First-principles data

[r2SCAN] trigonal InSc₃Y₂N₆ (space group #156) (remark: doubtful: it includes the strain energy of another functional's geometry): formation enthalpy = -1.73 eV atom⁻¹
[r2SCAN] orthorhombic AlB₃N₄ (space group #44) (remark: doubtful: it includes the strain energy of another functional's geometry): formation enthalpy = -0.95 eV atom⁻¹
[PBE] trigonal Nb₃TaP₄ (space group #156): formation enthalpy = -0.18 eV atom⁻¹
[r2SCAN] Ba3Zr2Te7 (space group I4/mmm): formation enthalpy = -1.48 eV atom⁻¹
[PBE] trigonal Ni₃Fe₂ (space group #164): formation enthalpy = 0.02 eV atom⁻¹
[r2SCAN] hexagonal SiSb₂O₇ (space group #176): formation enthalpy = -1.68 eV atom⁻¹
[MACE-MPA-0 (machine-learned potential)] rhombohedral MoNb₂Hf₂C₅ (space group #166): formation enthalpy = -0.60 eV atom⁻¹
[PET-OMat-S (machine-learned potential)] tetragonal AgCuCoTi (space group #99): formation enthalpy = -0.05 eV atom⁻¹